DFT results

DD-PBE0 on HSE06 geometries gives Sr on La's site next to Y on La's site in hexagonal La2O3 in P-3m1 (charge 0, spin 1/2, about C1 symmetry) (remark: a lower, rearranged state exists) a sum of La atomic spin populations of 0.00 electrons, a sum of O atomic spin populations of 1.02 electrons, a sum of Sr atomic spin populations of -0.01 electrons and a sum of Y atomic spin populations of -0.01 electrons.